| crystal | space group | system | method | remark | result |
|---|---|---|---|---|---|
| CaLaGe3 | No. 69 | wavelength: 555, thickness: 200 | PBEsol, for the best-conducting or the mean polarisation | above a zero of ε1 at 0.38 eV that is too damped to count | lowest plasmon energy for the electric field along the most conductive direction or averaged over directions 12.90 eV |
| Gd3ScO6 | Cmc21 | - | Boltzmann equation in the hybrid HSE06 | - | HSE06 BTE fraction of phonon thermal conductivity arising from intermode tunneling at 300 K 12.74 %; mode-averaged relative phonon linewidth ⟨Γ/ω⟩ (HSE06 + BTE, 300 K) 2.84 % |
| La2CrO6 | No. 15 | - | Boltzmann equation in the hybrid HSE06 | - | HSE06 BTE fraction of phonon thermal conductivity arising from intermode tunneling at 300 K 20.82 %; ratio of maximum to minimum directional lattice thermal conductivity at 300 K from the Boltzmann transport equation with HSE06 2.04; HSE06-BTE phonon thermal conductivity at 300 K, minimised over all directions 1.13 W/(m·K); mode-averaged relative phonon linewidth ⟨Γ/ω⟩ (HSE06 + BTE, 300 K) 4.46 %; average lattice thermal conductivity at 300 K (HSE06) 1.87 W/(m·K) |
| fergusonite LuNbO4 | - | - | Boltzmann equation in r2SCAN | - | fractional contribution of intermode tunnelling to κ_ph at T = 300 K from the phonon Boltzmann equation in r2SCAN 8.00 %; lattice thermal conductivity anisotropy ratio κ_max/κ_min at 300 K (BTE, r2SCAN) 1.37; r2SCAN phonon thermal conductivity κ_ph in the direction of poorest heat conduction at 300 K 4.04 W/(m·K); average frequency-normalised phonon linewidth at 300 K (Boltzmann transport, r2SCAN) 2.50 %; BTE-calculated mean phonon thermal conductivity κ_ph at 300 K using the r²SCAN functional 4.95 W/(m·K) |
| Hf2AlN MAX phase | P63/mmc | - | Boltzmann equation in r2SCAN+rVV10 | without scattering by electrons; metallic, and in good metals electrons carry most of the heat; the lattice part leaves out scattering by electrons, so may be too high | electronic thermal conductivity at 300 K from the Wiedemann–Franz law (r2SCAN) 40.00 W/(m·K); lattice thermal conductivity anisotropy ratio κ_max/κ_min at 300 K (BTE, r2SCAN) 1.72; lattice thermal conductivity along the least conductive direction at 300 K (BTE, r2SCAN) 17.04 W/(m·K); average κ_lat (r2SCAN+vdW, 300 K) 25.26 W/(m·K) |
| ScIn3S6 | No. 141 | - | MPB, on r2SCAN+rVV10 with the gap of HSE06 | - | minimum pitch between two waveguides at 1550 nm 1579 nm |
| Ca2Ni2In | No. 65 | - | DFT-r2SCAN | - | current spin polarization P (majority minus minority) 12 %; minimum plasma frequency over all directions 4.37 eV; highest Drude plasma frequency along any direction 4.52 eV; resistivity–MFP product 13.8 10⁻¹⁶ Ω m²; resistivity–mean free path product along the most favorable axis 12.4 10⁻¹⁶ Ω m²; resistivity–mean free path product along the least favorable axis 15.6 10⁻¹⁶ Ω m² |
| LiCu2Ga4 | No. 123 | - | DFT-r2SCAN | - | net spin moment 0.0 μB per atom |
| SrLaEuNbO6 | P-1 | - | DFT-r2SCAN | - | maximum local moment m_max 6.63 μ_B; magnetization 0.00 T; energy change from FM to the most stable non-FM ordering -1 meV per magnetic atom |
| HfNb2C3 | No. 139 | - | DFT-r2SCAN | - | cell volume per atom 12 Å^3/atom |
| Sc3AlO6 | No. 36 | - | DFT-r2SCAN | - | r2SCAN electronic dielectric constant 4.18 |
| Er2PtAu | Pmc21 | (010) surface | DFT-r2SCAN | - | γ_surf 1.3 J/m2 |
| cubic K2LiAlF6 | - | - | r2SCAN+rVV10 | - | net spin moment 0.0 μB per atom |
| Al2Se3 | No. 9 | - | Boltzmann equation in r2SCAN | - | fractional contribution of intermode tunnelling to κ_ph at T = 300 K from the phonon Boltzmann equation in r2SCAN 1.59 %; κ_L,max/κ_L,min (r2SCAN, 300 K) 1.67; r2SCAN phonon thermal conductivity κ_ph in the direction of poorest heat conduction at 300 K 4.18 W/(m·K); r2SCAN average phonon linewidth-to-frequency ratio at 300 K 0.9 %; BTE-calculated mean phonon thermal conductivity κ_ph at 300 K using the r²SCAN functional 5.19 W/(m·K) |
| La2SnSe | No. 166 | - | DFT-r2SCAN | - | G-modulus 27 GPa; Young's modulus of elasticity 70 GPa |
| Ge(TeO3)2 | No. 14 | - | DFT-r2SCAN | - | G-modulus 25 GPa; Young's modulus of elasticity 62 GPa |
| NdZnSbO | No. 129 | (102) surface plane | DFT-r2SCAN | 4f levels left out | ionization energy 3.5 eV |
| ilmenite NaSbO3 | - | - | DFT-r2SCAN | - | phononic thermal conductivity κ_ph parallel to the crystallographic a axis at 300 K from the BTE at the r2SCAN level 11.99 W/(m·K); b-axis lattice thermal conductivity at 300 K from the Boltzmann transport equation with r2SCAN 11.99 W/(m·K); c-axis κ_lat at 300 K from first-principles Boltzmann transport (r²SCAN) 3.14 W/(m·K); phonon mean free path at which the normalized cumulative κ_L reaches 0.5 (BTE with r2SCAN, T = 300 K) 40.6 nm; κ_L (avg., isotopically pure, 300 K, r2SCAN-BTE) 9.07 W/(m·K); τ_4ph⁻¹/τ_tot⁻¹ for heat-carrying modes (r2SCAN-BTE, T = 300 K) 7.2 % |
| YZr4O9 | No. 1 | - | DFT-r2SCAN | - | cell volume per atom 12 Å^3/atom |
| tetragonal SnP | - | - | Meep, on r2SCAN+rVV10 | - | wire grid polarizer contrast ratio at 365 nm 35.6 dB; wire-grid transmission for the passed polarisation at 365 nm 69 % |
| SrCuBi | P63/mmc | - | r2SCAN+rVV10 | - | photon-energy span of the hyperbolic band 0.00 eV; chroma √(a*² + b*²) 7; L* colour parameter 80; a* value -4; color coordinate b* 6; solar absorptance of a flat surface 54 % |
| YNiC | No. 131 | - | DFT-r2SCAN | - | theoretical density 5.85 g cm⁻³; ΔE vs. competing phases -36 meV/atom; atomization energy per atom 5.94 eV/atom; DOS at E_F 0.36 per eV per atom |
| AcGaO3 | Pm-3m | - | DFT-HSE06 | - | computed lowest direct bandgap 5.13 eV; computed E_g^SOC 4.97 eV; theoretical density 9.40 g cm⁻³; ΔE vs. competing phases -5 meV/atom |
| Ba4Bi3O11 | No. 38 | - | Meep, on r2SCAN | - | wire grid polarizer contrast ratio at 365 nm 5.5 dB; wire-grid transmission for the passed polarisation at 365 nm 80 % |